Computed values

stannite-type Cu2HgSnTe4, +2.4% axial strain along [001] at fixed cross-section | PET-OMat-S (machine-learned potential) | energy difference ΔE with respect to the unstrained lattice 2.999 meV atom⁻¹ | uniaxial stress (tension positive) 1.302 GPa
Li2Ba2SbBi in P-6m2 | HSEsol | calculated band gap 1.14 eV
CoAlCl6 in C2/m | DSH | calculated band gap 5.15 eV
ScBN2 in P3m1 | G0W0+BSE | real part of the complex refractive index at 589 nm with excitonic effects 2.957